Calculated properties

Within PBEsol, substitutional Y on the Ta site at the 1/2⟨111⟩ 71° mixed dislocation in elemental tantalum [Im-3m] (Burgers vector 1/2⟨111⟩, line along ⟨111⟩, glide plane (110), one defect per 8.5 Å of line) is found to have a shortest bond length of Y at the dislocation core of 2.93 Å, a Loewdin partial charge of the yttrium atom at the dislocation core of -0.21 e, a lowest-energy site to core center distance of 2.3 Å and an excess Voronoi volume of the lowest-energy site, evaluated in the undecorated dislocation core of 9.8 %.